fluorine (R-3m)
functional: SevenNet-l3i5+D3(BJ) (machine-learned potential)
atomic volume: 16.4 Å3/atom